monoclinic HfO2(-111) with hydroxyl coverages of 2.3 OH/nm² (terminal) and 2.3 OH/nm² (bridging), reaction O-H* + SiH2(NEt2)2 → O-SiH2(NEt2)* + HNEt2 (first ligand exchange), 1.31 nm² cell by ωB97M-V//r2SCAN+rVV10 (remark: r2SCAN+rVV10 missed its lab check on barriers; a barrierless path may exist; a higher saddle may lie on the way; a lower path may exist; the reference surface relaxed to a lower form) → activation barrier relative to the adsorbed state 0.38 eV
fluorinated C-type (bixbyite) In2O3(111) with 3.4 μ-F per nm², etch step *InF + HF(g) → *InF-F + H (on 1 O) (HF splitting its H-F bond), at a site with one In that starts bonded to O at 2.15, O at 2.16, O at 2.20, O at 2.25, O at 2.27 and F at 2.28 Å, 1.78 nm² cell by r2SCAN+rVV10 (remark: not checked against measurements; no saddle was found; the barrier from the intact adsorbed state is unknown) → forward barrier from the starting geometry of the path 0.00 eV
Ge(110) with a single hydrogen atom chemisorbed on each first-layer germanium atom, etch step (*Ge)(*GeH)2Ge(OH) + HF(g) → (*Ge)(*GeH)GeF(OH) + *GeH2 (HF breaking the Ge-Ge chain bond), 1.36 nm² cell by r2SCAN+rVV10 (remark: this method missed its lab check on barriers) → activation barrier relative to the adsorbed reactants 2.11 eV, saddle-point energy relative to the separated-reactant asymptote 1.56 eV, reverse barrier 1.13 eV
amorphous SiOC (9 at.% C, no H, modeled as Si42C10O64), reaction Si-O + CH3OH → Si-OCH3 + H-O of one molecule with one Si-O bond, at one 1.67 Å bond picked as typical, with the attacked Si bonded to 3 O and 1 C, and the leaving O to 2 Si at an angle of 131° to the bond by rev-vdW-DF2 on r2SCAN+rVV10 geometries (remark: barely checked against measurements; the glass is a bond-switching model; other bonds change too; probably about 0.2 eV too low, to judge by coupled cluster on molecules; includes the molecule's move from another atom, where it may react more easily) → barrier height from the molecule's lowest-energy configuration adjacent to the bond 2.59 eV
otherwise H-covered Si(110), reaction SnH3* + H* → SnH2* + H2(g) (elimination from an adsorbed fragment; the group's H leaves with the other site's H) at two bonded surface atoms (Ge-SnH3 and Ge-H), 1.25 nm² cell by RPBE//r2SCAN+rVV10 (remark: not checked against measurements) → Ea 1.35 eV
otherwise clean InN(10-10), reaction Cl* + H* → HCl(g) (recombinative desorption) at two top atoms that face each other across a trough (In-Cl and N-H), 1.61 nm² cell by rev-vdW-DF2//r2SCAN+rVV10 (remark: r2SCAN+rVV10 missed its lab check on barriers; no saddle was found) → activation energy Ea 2.84 eV
dimerized silicon (100)-(2×1) with one Si–H bond per dimer atom, reaction Si-H* + BMe3 → Si-BMe2* + CH4 (ligand exchange on a hydrogen-ended surface), 1.18 nm² cell by RPBE//r2SCAN+rVV10 (remark: not checked against measurements) → energy barrier relative to the adsorbed reactants 1.27 eV, saddle-point energy relative to the reactant asymptote 1.48 eV, reverse activation barrier Ea,r with respect to the adsorbed products 1.26 eV, largest energy rise from any state to any later state along the reaction coordinate, including product desorption 1.48 eV
α-cristobalite SiO2(101) slab with 4.9 single Si–OH groups per square nanometer of surface, reaction O-BH2* + NH3 → O-BH(NH2)* + H2 (co-reactant's ligand exchange; following O-H* + BH3 → O-BH2* + H2; the grafted B is bonded to one O of the surface), 1.63 nm² cell by rev-vdW-DF2//r2SCAN+rVV10 (remark: r2SCAN+rVV10 missed its lab check on barriers) → energy barrier relative to the adsorbed reactants 0.98 eV, saddle-point energy relative to the reactant asymptote -0.30 eV, reverse activation barrier Ea,r with respect to the adsorbed products 1.10 eV
clean monoclinic ZrO2(-111) surface, etch step Br2(g) → Br (on 1 O) + Br (on 1 Zr) (Br2 breaking its Br-Br bond), 1.33 nm² cell by rev-vdW-DF2//r2SCAN+rVV10 (remark: not checked against measurements; a lower path may exist) → activation barrier relative to the adsorbed reactants 0.39 eV, saddle-point energy relative to the separated-reactant asymptote -0.43 eV, reverse barrier 0.06 eV
hydroxylated α-Al2O3(0001) (15.3 bridging OH nm⁻²), reaction OH* + N2H4 → NHNH2* + H2O (surface group's replacement), 1.37 nm² cell by r2SCAN+rVV10 (remark: not checked against measurements; a higher saddle may lie on the way; the product isn't quite the equation's) → energy barrier relative to the adsorbed reactants 3.06 eV, saddle-point energy relative to the reactant asymptote 2.37 eV, reverse activation barrier Ea,r with respect to the adsorbed products 0.28 eV
bare β-Ga2O3(010), reaction TiCl4 → TiCl3* + Cl* (dissociative adsorption), 1.37 nm² cell by rev-vdW-DF2//r2SCAN+rVV10 (remark: r2SCAN+rVV10 missed its lab check on barriers; a higher saddle may lie on the way; a lower path may exist; other bonds change too; the saddle covers only a later part of the step) → forward barrier from the beginning of the reaction path 0.03 eV, ΔETS with reactants at infinite separation as reference -2.88 eV
porous OSG low-k dielectric (SiCOH) with Si:CH3 = 3:2 (represented by Si27C18O45H54), reaction Si-CH3 + HBr → Si-Br + CH4 of one molecule with one Si-CH3 bond, at the bond with the lowest transition state found by PBE0-D3(BJ) on r2SCAN+rVV10 geometries (remark: barely checked against measurements; the glass is a bond-switching model; probably about 0.2 eV too low, to judge by coupled cluster on molecules) → barrier height from the molecule's lowest-energy configuration adjacent to the bond 1.73 eV